HSE predicts that In at a substitutional site adjacent to a Ni interstitial defect in elemental silicon (charge 0, spin 1/2, about Cs symmetry, nucleus: Ni with 5 Si at 2.27 to 2.37 Å and 1 In at 2.53 Å, part of the defect and with the most spin) (remark: transition-metal guests' couplings missed their lab check; much of the isotropic part may be the PAW potential's error; the orbital term is left out, and may be large) has a smallest-magnitude principal value of the ⁶¹Ni hyperfine tensor of 11.3 MHz, a principal component of A(⁶¹Ni) with the second-largest absolute value of 13.3 MHz, a ⁶¹Ni principal hyperfine coupling constant (largest in magnitude) of 141 MHz and a core spin-polarization part of the ⁶¹Ni Fermi contact interaction of 43.1 MHz.